Calculated properties

We ran GFN1-xTB (tight binding) on willemite-II Si3N4 ((001) biaxial strain, ε = +2%) and found that its E_strained − E_unstrained is 7.738 meV/atom and its average of the two in-plane principal stresses (tension taken as positive) is 5.923 GPa. When LiGaW2O8 (space group P2/c) ([001]–[010] shear strain: +4.5%) is calculated with DFT (PBEsol), the E_strained − E_unstrained is 5.347 meV/atom and the shear stress is 3.518 GPa. When wurtzite AlP (under uniaxial strain of +1% in the [1-100] direction) is calculated with GFN1-xTB (tight binding), the E_strained − E_unstrained is 0.673 meV/atom and the stress along the uniaxial loading direction (positive for tension) is 1.002 GPa. When Al4TeSeS2 (space group P3m1) ((0001) biaxial strain, ε = +0.5%) is calculated with r²SCAN+D3(BJ), the E_strained − E_unstrained is 0.448 meV/atom and the average of the two in-plane principal stresses (tension taken as positive) is 0.602 GPa.